{"formula": "4-layer stack of BN in Ab Ba Ab Ba stacking", "case": "sites lettered from the bottom, anions in capitals", "xc": "rev-vdW-DF2 with spin-orbit coupling", "remark": "not checked against measurements", "avg. ESP at layer 2 atoms minus avg. ESP at layer 1 atoms (bottom-up numbering) [mV]": 28.6, "avg. ESP at layer 3 atoms minus avg. ESP at layer 2 atoms (bottom-up numbering) [mV]": 0.0, "avg. ESP at layer 4 atoms minus avg. ESP at layer 3 atoms (bottom-up numbering) [mV]": -28.6}
{"formula": "5-layer stack of WSe2 in AbA BcB CbC BcB CbC stacking", "case": "sites lettered from the bottom, anions in capitals", "xc": "r2SCAN+rVV10", "remark": "not checked against measurements", "avg. ESP at layer 2 atoms minus avg. ESP at layer 1 atoms (bottom-up numbering) [mV]": -39.3, "Δne transferred upwards from layer 1 to layer 2 [×10¹² cm⁻²]": 1.33, "avg. ESP at layer 3 atoms minus avg. ESP at layer 2 atoms (bottom-up numbering) [mV]": -0.5, "Δne transferred upwards from layer 2 to layer 3 [×10¹² cm⁻²]": -0.02, "avg. ESP at layer 4 atoms minus avg. ESP at layer 3 atoms (bottom-up numbering) [mV]": -0.3, "Δne transferred upwards from layer 3 to layer 4 [×10¹² cm⁻²]": 0.00}